According to r2SCAN, the Mössbauer signal from 193Ir nuclei in Ta₉Ir₂S₆ in P6̄2m has an Ir Mössbauer shift δ (w.r.t. Ir metal) of 2.39 mm/s. At the r2SCAN level, the Mössbauer signal from 193Ir nuclei in Ga₂Ir₂Y in I4/mmm shows an Ir Mössbauer shift δ (w.r.t. Ir metal) of 1.25 mm/s. According to r2SCAN, the Mössbauer signal from 193Ir nuclei in IrTa₂Ti₂ in I4/mmm has an Ir Mössbauer shift δ (w.r.t. Ir metal) of 1.25 mm/s. At the r2SCAN level, the Mössbauer signal from 193Ir nuclei in Ir₂Nd in Fd3̄m shows an Ir Mössbauer shift δ (w.r.t. Ir metal) of 1.01 mm/s. According to r2SCAN, the Mössbauer signal from 193Ir nuclei in IrRh₃Ba₂Sb₄ in P4̄m2 has an Ir Mössbauer shift δ (w.r.t. Ir metal) of -0.80 mm/s. At the r2SCAN level, the 193Ir Mössbauer spectrum of ScIr2Ga in P4/mmm shows an Ir Mössbauer shift δ (w.r.t. Ir metal) of -0.18 mm/s. At the r2SCAN level, the Mössbauer signal from 193Ir nuclei in IrScCaO₆ in P3̄1c shows an Ir Mössbauer shift δ (w.r.t. Ir metal) of 1.59 mm/s. At the r2SCAN level, the Mössbauer signal from 193Ir nuclei in pyrochlore Ir₂Gd₂O₇ shows an Ir Mössbauer shift δ (w.r.t. Ir metal) of -1.13 mm/s.